- Ga2HgNiSr (P4/mmm, tetragonal): vdW-DF DOS within ~0.2 eV of E_F 0.570 states/eV per atom
- Co8Cu (I4/mmm, tetragonal): r²SCAN DOS within ~0.2 eV of E_F 0.655 states/eV per atom, spin polarization near E_F -63.08 %, maximum site-projected spin moment 1.842 μB
- Fe4GaTi3 (P4/mmm, tetragonal), +3% biaxial strain parallel to (001): r²SCAN (remark: doubtful) DOS within ~0.2 eV of E_F 0.514 states/eV per atom
- WPt2SSe5 (P3m1): r2SCAN+rVV10 DOS within ~0.2 eV of E_F 0.137 states/eV per atom
- Ni7Sb (Fm-3m, cubic): r²SCAN DOS within ~0.2 eV of E_F 1.125 states/eV per atom, spin polarization near E_F -64.67 %, maximum site-projected spin moment 0.862 μB
- AuCuHf2Sc4 (Pmmm, orthorhombic), shear strain of +4.5% between the [010] and [001] directions: BEEF-vdW DOS within ~0.2 eV of E_F 1.093 states/eV per atom
- ordered TiIn0.5Al0.5 (P4/mmm, tetragonal), -0.8% biaxial strain parallel to (100): vdW-DF3-opt2 DOS within ~0.2 eV of E_F 0.834 states/eV per atom, mean magnitude of the group velocity on the Fermi surface 3.067 10⁵ m/s
- Ga2GeN (P63/mmc), at 9 GPa: r²SCAN DOS within ~0.2 eV of E_F 0.286 states/eV per atom
- Se6TlU2 (Immm, orthorhombic): GGA-PBEsol DOS within ~0.2 eV of E_F 1.445 states/eV per atom, spin polarization near E_F 91.74 %, maximum site-projected spin moment 1.688 μB
- Pt5SbSc (P4/mmm, tetragonal): optB88-vdW DOS within ~0.2 eV of E_F 0.179 states/eV per atom
- CSi2Sn (Pmm2, orthorhombic), under 4.5 GPa pressure: r²SCAN (remark: doubtful: the average over energy may be far from the value at the Fermi level itself, and can even change the other way) DOS within ~0.2 eV of E_F 0.379 states/eV per atom
- titanium(II) selenide (P63/mmc, hexagonal): LDA DOS within ~0.2 eV of E_F 0.570 states/eV per atom
- Al2B6Zn (P6/mmm, hexagonal), at the lattice parameters of MgAl2B6: SCAN DOS within ~0.2 eV of E_F 0.098 states/eV per atom
- TiCo4Al3 (I4/mmm): r²SCAN DOS within ~0.2 eV of E_F 0.481 states/eV per atom, spin polarization near E_F 65.34 %, maximum site-projected spin moment 0.534 μB
- Zn3Al4Ga (R-3m), +1.2% shear strain between [1-100] and [11-20]: optB88-vdW DOS within ~0.2 eV of E_F 0.341 states/eV per atom, strain energy E_s 0.245 meV/atom, shear stress τ 0.348 GPa
- CCdCo2Rh (P4/mmm, tetragonal): mBEEF DOS within ~0.2 eV of E_F 0.658 states/eV per atom, spin polarization near E_F -30.51 %, maximum site-projected spin moment 1.355 μB